Simulation summary

Task: estimate the r2SCAN result for Co20 Cs1 Ge6 in #164.
Answer: bulk elastic modulus 124 GPa

Task: estimate the r2SCAN+U result for Li4 Mn2 O8 Sn1 Ti1 in #17.
Answer: magnetization M 0.0 μ_B/atom

Q: What does derived from HSE06, and from the study of a defect (r2SCAN+rVV10, against HSE06's band edges, with one trapped carrier's self-interaction removed) give for a Sn atom occupying a Sb lattice site in Mg1 S4 Sb2 in #12?
A: The energy separation between the dopant's acceptor level and the closer band edge is 0.79 eV.

Task: estimate the r2SCAN, against HSE06's band edges result for Cl at an interstitial site in C1 N2 Zn1 in #122.
Answer: donor transition level below the conduction band minimum 1.67 eV, acceptor CTL w.r.t. VBM 2.67 eV and deepest defect level measured from the nearest band edge 1.67 eV

Task: estimate the r2SCAN result for Ir1 N1 Ni4 in #65.
Answer: shear modulus 72 GPa and Young modulus 195 GPa

Q: What does r2SCAN give for F8 Sb1 Sc1 in #12?
A: The ΔE_f is -3.2 eV atom⁻¹.

Q: What does r2SCAN+rVV10 give for Ca2BeP2 in Ibam?
A: The ΔE_f is -1.2 eV atom⁻¹.

Task: estimate the r2SCAN+rVV10 result for (NH4)2InCl5·H2O in Pnma.
Answer: shear modulus 10 GPa and Young modulus 26 GPa